DFT results

r²SCAN run on rhombohedral CsIBr₂ in R3̄m, #166 finished: electronic contribution to the dielectric constant from r2SCAN = 3.73